Crystal  System  Method  Remark  Result
Cl replacing Si at the Σ5 (310) symmetric tilt boundary about [001] in fluorite-structured CoSi2  most compressed Si substitutional site, solute coverage 1/0.89 nm⁻²  r2SCAN  not checked against measurements; the solute relaxes over 1 Å off that site  ΔE_seg from a substitutional site in bulk CoSi2 (negative = attractive) -0.07 eV
W substituting for Si at the coincidence interface of Si-terminated CoSi2(111) with Ta-terminated WC-type TaN(0001)  one solute atom per 0.86 nm², matched at 7:12 surface cells, rotated by 10.9°, TaN strained by -2.2% and -2.2%  RPBE  not checked against measurements; an idealized interface, with no sites tried inside the TaN; may depend strongly on the coverage; the solute relaxes over 1 Å off that site  ΔE_seg for the lowest-energy segregation site, bulk CoSi2 substitutional reference (negative = attractive) -0.35 eV